r2SCAN meta-GGA predicts that spinel CuFeRh4S8 has a bulk modulus of 115 GPa.
r2SCAN meta-GGA predicts that Sr2Ag2Ge (space group C2/c, No. 15) has an electrons per atom (filled shells, Ag 4d) of 9.9, a band centre from the Fermi level (filled shells, Ag 4d) of -5.29 eV, an electrons per atom (filled shells, Ge 4s) of 1.7, a band centre from the Fermi level (filled shells, Ge 4s) of -8.25 eV, an electrons per atom (filled shells, Ge 4p) of 4.0 and a band centre from the Fermi level (filled shells, Ge 4p) of -2.01 eV.
r2SCAN meta-GGA predicts that Sc2PtZn3 (space group Fmmm, No. 69) has a states at Fermi level with spin-orbit coupling of 0.46 per eV per atom and a cohesive energy with spin-orbit coupling of 3.59 eV/atom.
r²SCAN+rVV10 shifted to the HSE06 gap predicts that Ba5Cd2As4O2 (space group C2/m, No. 12) has a calculated onset above band gap of 0.08 eV, an onset of direct absorption at 10 per μm of 2.14 eV, a direct absorption at 589 nm of 8.3 per μm and an efficiency of an ideal solar cell 0.5 μm thick by direct absorption of 17.9 %.
r²SCAN+U predicts that BaPuTi2O6 (space group P4/mmm, No. 123) has a resistivity times mean free path along worst axis of 32.2 ×10⁻¹⁶ Ω m² and a spin polarisation of current of 100 %.
r²SCAN+U predicts that Ba2MnTiO6 (space group Fm-3m, No. 225) has a nearest neighbours (Mn–O) of 1.95 Å, a nearest neighbours (Ti–O) of 2.00 Å and a nearest neighbours (Ba–O) of 2.79 Å.
r2SCAN meta-GGA gives La2CoPt3Si4 (space group P-4m2, No. 115) a resistivity times mean free path along worst axis of 45.8 ×10⁻¹⁶ Ω m².
r2SCAN meta-GGA gives Zr2Co4P3 (space group P-62m) a calculated band gap of 0.00 eV.